r2SCAN+rVV10 run on Cs2Sc3O2N2 (P-3m1), (0001) surface finished: specific surface energy = 0.07 J m⁻²
DFT-HSE06 run on strontium orthostannate (Pbam, #55) finished: net magnetization = 0.00 μB/atom
DFT-PBEsol run on LuAl23B48 (R-3m) finished: formation energy from the elements = -0.09 eV per atom
DFT-r2SCAN run on Re8Al7Si9 (P4mm) finished: density = 9.96 g/cm3, formation energy with respect to competing phases = 24 meV/atom, atomization energy per atom = 5.79 eV per atom, N(E_F) = 0.14 per eV per atom
DFT-r2SCAN run on GaSi₂As (Pmn2₁, #31) finished: cell volume per atom = 21.4 Å³ per atom
DFT-r2SCAN run on LuSbO3 (Pnma) finished: cell volume per atom = 14.2 Å³ per atom
DFT-r2SCAN run on Hf₂Ta₄Rh₅Ir₂Sb₇ (C2, #5), Heᵢ (remark: in a cell of 20 atoms) finished: binding energy of a single interstitial He atom = -0.62 eV, ΔV on adding one He atom = 2.3 Å³
r2SCAN+rVV10 run on Na2MnTeO6 (P-31c) finished: density = 4.60 g/cm3, formation energy with respect to competing phases = -63 meV/atom, atomization energy per atom = 4.34 eV per atom